Crystal & Symmetry & System & Method & Ga-P bond length (most elongated bond of this type) under a shear strain of 33.2% [Å] & Ga-P bond length (most elongated bond of this type) under a shear strain of 35% [Å] \\
\hline
gallium(III) phosphide & F$\bar{4}$3m & (111)[$\bar{1}$$\bar{1}$2] shear loading, all other σ$_{ij}$ = 0 & r2SCAN & 2.576 & 2.609 \\